At the hybrid DFT (HSE06) level, ilmenite-type TiZnO3 shows a formation energy per atom of -2.5 eV per atom. Experimentally, it has a formation enthalpy of -309.1 kcal/mol (298 K).
According to r2SCAN+U, Co3(C2O4)(SeO3)2 (space group C2/m) has a formation energy per atom of -1.2 eV per atom.